Computed values

Crystal & Symmetry & Theory & Elastic shear modulus [GPa] & Young's modulus E [GPa] \\
\hline
Na11CuSi12O12N12 & P1 & r²SCAN+rVV10 & 68 & 170 \\
BTa & I4$_{1}$/amd & r2SCAN meta-GGA & 216 & 524 \\
Al$_{3}$Ca & Pm$\bar{3}$m & r2SCAN meta-GGA & 61 & 138 \\
HfCu6Zn2Al2Si2 & Immm & r2SCAN meta-GGA & 76 & 192 \\